Calculated properties

Compound; Case; Functional; Remark; Y 3d5/2 core-level binding energy (CLBE, from the surface's pre-adsorption vacuum level, aligned to one measured peak) [eV]
bixbyite Y2O3(111) fluorinated to 3.1 bridge-bonded F atoms nm⁻²; "surface Y atom (bonded to 5 O, and to 2 O of the adsorbate; 1.4 Å below the adsorbate-free surface's top heavy atom) beside reacted acetylacetone (enol) (split into C5H7O2 (on Y) and H (on O)), coverage 0.52 per nm²"; PBEsol ΔSCF on r2SCAN+rVV10 geometries; "its lab check passed, but had no case like this; its calibration, in a metal, may not carry over; other products may be lower; less sure for a transition metal in a compound"; 161.29